Simulation summary

PdO2 (palladium(IV) oxide) (space group P63mc); rMGGAC (remark: doubtful); m_h* (harmonic average over directions): 3.925 m₀